First-principles data

| Compound | System | Theory | Remark | Gibbs energy barrier at 25 °C (largest rise from the reactants or any minimum reached first) [kJ/mol] |
|---|---|---|---|---|
| the aqueous cleavage of the Si-H bond of SiH2(SiH3)-H (a cluster model of silicon) by water | 3 further explicit waters, in pure water, an alternative to the lowest path found, associative path | r²SCAN-D4/SMD//B3LYP-D4 | this method missed its lab check | 112.0 |